Computed values

compound  symmetry  system  functional  result
MoAs2  C2/m  -  LDA  density of states N(E) averaged over approximately E_F ± 0.2 eV 0.339 states/eV per atom
NbWS₂Se₂  -  2D sheet, both in-plane lattice constants changed by +1.6%  GFN1-xTB (tight binding)  density of states N(E) averaged over approximately E_F ± 0.2 eV 0.822 states/eV per atom; total energy per atom referenced to zero strain 4.989 meV/atom; mean normal membrane stress (tension positive) 1.375 N/m
trigonal Hf₃CN₂  P3̄m1, #164  -  GGA-PBE  density of states N(E) averaged over approximately E_F ± 0.2 eV 0.263 states/eV per atom; direction-averaged Drude plasma frequency 7.480 eV; Drude plasma frequency for light polarized in the basal plane 7.544 eV; ħω_p,c 7.352 eV; mean ρ_0 × λ over crystal directions 8.592 10⁻¹⁶ Ω m²; product of resistivity and electron mean free path in the ab plane 8.446 10⁻¹⁶ Ω m²
TaWN2  Pmm2  +3% biaxial strain in the (010) plane  LDA  density of states N(E) averaged over approximately E_F ± 0.2 eV 0.441 states/eV per atom; average v_F 4.769 10⁵ m/s